1. clean Si(001)-2×1 with one C atom just underneath the site, reaction AsH3(g) → AsH2* + H* (dissociative adsorption) at the two atoms of one dimer (bare Si and bare Si), 2.36 nm² simulation cell: r2SCAN+rVV10 (remark: this method missed its lab check on barriers) Ea from the adsorbed state 0.49 eV, ETS relative to separated reactants -0.33 eV, Ea,rev 2.34 eV
2. gas-phase reaction Si(OMe)3(acac) → Si(OMe)3 + acac, acac: acetylacetonato: r2SCAN-D4//PBE0-D3(BJ) (remark: not checked against measurements) bond-breaking enthalpy at 298 K 411.8 kJ mol⁻¹
3. gas-phase bond fission of CHCl yielding CH + Cl: PBE0-D3(BJ)//ωB97X-D3(BJ) (remark: not checked against measurements; a ground state's spin is unsure) bond dissociation energy at 0 K 4.12 eV
4. clean CoSi₂(111) surface with Si–Co–Si trilayer termination, Cl atom (bonded to Si and Co of the surface) of reacted SiHCl3 (split into Cl2Si (on Co and Si), H (on Si) and Cl (on Co and Si)), adsorbate coverage of 0.91 per nm²: RPBE ΔSCF on r2SCAN+rVV10 geometries (remark: not checked against measurements; other products may be lower) Cl 2p3/2 XPS chemical shift referenced to Cl bonded to Si in the free SiHCl₃ molecule after addition of the adsorbate-free surface's work function -2.63 eV
5. the reaction SiCl3OC(CH3)(CHC(CH3)(O))* → acac* + SiCl3* on Si-terminated NiSi2(111), acac: acetylacetonate: RPBE//rev-vdW-DF2 (remark: only an estimate, as no saddle converged) ETS relative to the gas-phase reactant 1.33 eV
6. reaction of Al(C₂H₅)₃ with HCl to form Al(C₂H₅)₂Cl and C₂H₆ in the gas phase: transition-state theory with Eckart tunneling on ωB97M-V//ωB97X-D3(BJ) (remark: this method missed its lab check on rates; overstated, as the saddle lies below the reactants) log10 k_HPL at 100 °C (k in cm³/molecule/s) -12.7, log10 k_HPL at 200 °C (k in cm³/molecule/s) -12.7, log10 k_HPL at 300 °C (k in cm³/molecule/s) -12.8, log10 k_HPL at 400 °C (k in cm³/molecule/s) -12.8
7. the gas-phase dissociation HtBu-amd⁺ → (CH3)2CNC(CH3)NHC(CH3)3 + CH3⁺, parent molecule: N,N'-di-tert-butylacetamidine: ωB97M-V//ωB97X-D3(BJ) (remark: not checked against measurements) ΔE of dissociation at 0 K 5.53 eV
8. Si (silicon) in Fd-3m, cubic, interstitial oxygen at an intrinsic stacking fault on the (111) plane, net charge 0 e: r2SCAN (VASP) (remark: not checked against measurements) minimum segregation energy over the fault sites (E_seg < 0 when bound) -0.020 eV
9. SiHF₂ adsorbate on the Co/Si-terminated CoSi(100) facet: optB88-vdW//rev-vdW-DF2 (remark: the same calculation in rev-vdW-DF2 missed its lab check) formation energy relative to HF(g), SiH₄(g) and H₂(g) -3.62 eV
10. the reaction TiBr4* + AlH2* → AlH2Br* + TiBr3* on Al-terminated γ-TiAl(110): harmonic transition-state theory on rev-vdW-DF2 (remark: this method missed its lab check on barriers) log₁₀(k1/s⁻¹), forward step, per site with θ = 1 for each adsorbed reactant, T = 200 °C 9.8, log₁₀(k1/s⁻¹), forward step, per site with θ = 1 for each adsorbed reactant, T = 300 °C 10.3, log₁₀(k1/s⁻¹), forward step, per site with θ = 1 for each adsorbed reactant, T = 400 °C 10.7
11. O vacancy with 2 added Cl near the a-SiO₂/a-InGaZnO₄ interface (model 2), 0.5 Å deep in a-InGaZnO₄, measured from interface 1: HSE06 (remark: one site in one model; includes a wider rearrangement of the stack; a lower structure may be missing; not checked against measurements) total energy gain from adding 2 free Cl atoms, with the Fermi level at the top of the valence band of amorphous InGaZnO₄ 1.04 eV, Eb relative to 2 free Cl atoms (positive if bound), EF at midgap of a-InGaZnO₄ 3.66 eV, passivation energy gain relative to 2 free Cl atoms (positive = bound), for the Fermi level at EC in a-InGaZnO₄ 6.28 eV
12. isolated neutral Si–Br diatomic system, lowest electronic state found, classical scattering, repulsive part of the potential, vs. center-of-mass energy: scalar-relativistic ωB97M-V (remark: not checked against measurements) momentum-transfer cross section at 100 eV 3.65 Å², momentum-transfer cross section at 300 eV 2.05 Å², momentum-transfer cross section at 1000 eV 1.02 Å², momentum-transfer cross section at 3000 eV 0.469 Å²
13. CuO(cod) adsorbed on Cu(111), cod: 1,5-cyclooctadiene: r2SCAN+rVV10//rev-vdW-DF2 (remark: the same calculation in rev-vdW-DF2 missed its lab check) formation energy relative to Cu(s), CH₄(g), H₂O(g) and H₂(g) 8.58 eV
14. isolated neutral V–Co diatomic system, energetically most favorable electronic state identified: scalar-relativistic r2SCAN energy spacing of the two most stable electronic configurations identified at an interatomic distance of 1.5 Å 0.35 eV, energy spacing of the two most stable electronic configurations identified at an interatomic distance of 1.6 Å 0.32 eV, energy spacing of the two most stable electronic configurations identified at an interatomic distance of 1.8 Å 0.19 eV
15. Al(C2H5)2(hfac) adsorbed on Al-terminated θ-CuAl2(001), hfac: hexafluoroacetylacetonate: detailed balance with unit sticking on r2SCAN+rVV10//rev-vdW-DF2 (remark: the same calculation in rev-vdW-DF2 missed its lab check on binding energies) log10 k_des (s⁻¹) at 200 °C -7.9, log10 k_des (s⁻¹) at 300 °C -3.0, log10 k_des (s⁻¹) at 400 °C 0.4
16. bare Ru(0001), reaction MeSH → CH3S* + H* (by C-H scission; MeSH = methanethiol), 1.01 nm² cell: rev-vdW-DF2//r2SCAN+rVV10 (remark: not checked against measurements) energy of the adsorbed products relative to the separated reactants, with surface annealing -1.80 eV
17. Sc-doped monoclinic ZrO₂ (P21/c) with Sc on 6.25% of cation sites and charge-compensating vacancies on 1.56% of O sites, polar-phase (111) in-plane lattice, ε∥ = +1%, this phase in its lowest-energy epitaxial orientation, single quasirandom Zr₃₀Sc₂O₆₃ supercell: r2SCAN (remark: not checked against measurements) min(apc, bpc, cpc) 4.970 Å, intermediate pseudo-cubic cell parameter 5.124 Å, longest pseudocubic lattice parameter 5.327 Å
18. hydroxylated bixbyite Y₂O₃(111), with 3.1 bridging OH per nm², after replacing 0.5 OH per nm² by Cl, in-plane supercell area: 1.94 nm2: r2SCAN+rVV10 ⟨q_Bader⟩ before modification, surface Y sites taking up 1 added Cl 2.23 e, mean net atomic charge (Bader) after modification, surface Y with 1 added Cl neighbours 2.21 e, ⟨d(Y–O)⟩ of the intact back bonds before modification for surface Y bonded to 1 of the added Cl atoms 2.276 Å, post-modification average Y–O back-bond distance (unbroken bonds) at surface Y sites with 1 added Cl 2.266 Å
19. Sc-doped tetragonal (P42/nmc) HfO₂ with Sc on 6.25% of cation sites and compensating vacancies on 1.56% of O sites, polar-phase (111) in-plane lattice, ε∥ = 0%, this phase in its lowest-energy epitaxial orientation, single quasirandom Hf₃₀Sc₂O₆₃ supercell: r2SCAN (remark: not checked against measurements; the tetragonal cell is distorted, and is tetragonal only on average) min(apc, bpc, cpc) 5.077 Å, intermediate pseudo-cubic cell parameter 5.120 Å, longest pseudocubic lattice parameter 5.160 Å
20. NiAl (nickel monoaluminide) in Pm-3m, cubic, O in an interstitial position (Oᵢ), another low-energy site, O coordinated by 3 Al and 2 Ni, 1.47 Å from the closest ideal Ni lattice site: r2SCAN O LVM energy (lowest of 3 modes, fixed host) 27 meV, second-lowest of the three local vibrational mode energies of O (host atoms fixed) 55 meV, highest vibrational mode energy ħω of O (host atoms fixed) 73 meV
21. the reaction Ir(acac)(CO)2(g) → Ir(s) + 2 CH2CO(g) + 1/2 C2H2(g) + 2 CO(g) + H2(g), acac: acetylacetonate: ωB97M(2) with measured sublimation enthalpies (remark: the same calculation in ωB97M-V missed its lab check) ΔHr at 298 K 5.43 eV
22. amorphous SiO₂ with 4.1 OH/nm², reaction O-H* + RuO4 → O-RuO3(OH)* at a full inhibitor layer of (dimethylamino)trimethylsilane (bound by SiMe3(NMe2) + H* → SiC3H9* + C2H7N; 2.8 per nm²), 1.45 nm² periodic slab model: HSE06-D3(BJ)//r2SCAN+rVV10 (remark: not checked against measurements; one patch of a glass that a learned potential made; the slab has a lower form) ETS relative to the separated reactants 1.68 eV, activation barrier relative to the adsorbed state 2.09 eV, ΔETS, inhibited minus uninhibited surface, each at its best site 0.88 eV, E(adsorbed products) − E(separated reactants) 1.47 eV
23. anatase (TiO₂)_16 containing 1 substitutional Ge at Ti positions, P-4m2 symmetry, under stress-free conditions: r2SCAN+rVV10 (remark: not checked against measurements) O-projected weight of the valence band edge 0.97, Ti weight at the conduction band minimum (CBM) 0.98
24. bare W(110), reaction SiMe2(nBu)(NMe2) → SiMe2(nBu)* + NMe2* (SiMe2(nBu)(NMe2) = butyl(dimethylamino)dimethylsilane), 1.13 nm² cell: optB88-vdW//r2SCAN+rVV10 (remark: r2SCAN+rVV10 missed its lab check on barriers; a lower path may exist; crowded by its periodic images) activation barrier relative to the adsorbed state 0.83 eV, ETS relative to the separated reactants -0.66 eV
25. hafnon (hafnium orthosilicate), missing O atom (V_O), charge state -3, total spin 1/2, point group approx. Cs: HSE06 (remark: the state is in doubt) net spin magnetization summed over all Hf sites 0.48 electrons, net spin magnetization summed over all O sites 0.28 electrons, net spin magnetization summed over all Si sites 0.23 electrons
26. wurtzite Ga0.75Sc0.25N with B on 4.17% of the cation sites, stress-free, one quasi-random Ga34Sc12B2N48 cell, single domain: r2SCAN (remark: not checked against measurements) elastic stiffness coefficient c11 (Voigt notation) 304 GPa, elastic stiffness coefficient c12 (Voigt notation) 141 GPa, elastic stiffness coefficient c13 (Voigt notation) 120 GPa, elastic stiffness coefficient c33 (Voigt notation) 269 GPa, elastic stiffness coefficient c44 (Voigt notation) 84 GPa
27. H-transfer step from adsorbed N(CH₃)₂ to the Mo(321) surface, N(CH₃)₂* → CH₃NCH₂* + H*: r2SCAN+rVV10//rev-vdW-DF2 (remark: not checked against measurements) ΔEr (each adsorbed species calculated separately) -0.45 eV
28. clean (0001) face of Al₂O₃ in the alpha phase, F atom (bonded to Al of the surface) of the adsorbed product of the step MoF6 → MoF5* + F*, adsorbate coverage of 0.73 per nm²: HSE06 ΔSCF on r2SCAN+rVV10 geometries (remark: its lab check passed, but had no case like this; the product may have lower forms) fluorine 1s ionisation energy referred to the adsorbate-free surface's vacuum level after calibration against a single measured line 688.93 eV
29. gaseous IrBr(CO), name: bromo(carbonyl)iridium: CCSD(T)//ωB97X-D3(BJ) (remark: not checked against measurements) vertical ionization energy 9.41 eV, IE_ad 8.96 eV, vertical electron affinity 3.27 eV, EA_ad 3.43 eV, E(neutral) − E(anion) at the anion's equilibrium geometry 3.52 eV
30. InGaZnO₄ (amorphous, low density, 4.75 g/cm³), 24 Zn atoms, quenched structure 1, no defects: r2SCAN (remark: such values missed their lab check; a learned potential made the glass) absolute zinc-67 quadrupolar coupling C_Q averaged over all zinc atoms 29.9 MHz, average absolute ⁶⁷Zn NQCC (C_Q) across the 4 sites bonded to 3 O atoms 55.1 MHz, average absolute ⁶⁷Zn NQCC (C_Q) across the 19 sites bonded to 4 O atoms 25.2 MHz
31. In₂Se₃ monolayer (α-In₂Se₃ type), at +4% biaxial strain, in a form that is polar, but stacked as AbBaC, on the polar form's lattice: PBEsol (remark: not checked against measurements) energy relative to the polar phase 4.00 meV per 5-atom cell
32. bare Rh(111) slab, surface Rh atom (bonded to 9 Rh, and to C of the adsorbate; 0.1 Å above the adsorbate-free surface's top heavy atom; one of 2 alike) beside intact adsorbed CF2, adsorbate coverage of 1.01 per nm²: r2SCAN+rVV10 shortest Rh–Rh bond length 2.67 Å, longest Rh–Rh bond length 2.76 Å, Rh–C bond length to the adsorbate 2.01 Å